Computed values

* TaSe2 [P-6m2], Pd substituting for Ta (site 1 of 3), 1 in 16: rVV10 (remark: doubtful: the cells may differ in a second way, such as a distortion that only some of them made, so their differences needn't come from the stated change) density of electronic states g(E) within roughly 0.4 eV on either side of the Fermi level 0.606 states/eV per atom
* tetragonal BaNbNiAs2 [No. 119], Bi replacing As, substituted fraction x = 1/10: r²SCAN+SOC density of electronic states g(E) within roughly 0.4 eV on either side of the Fermi level 0.656 states/eV per atom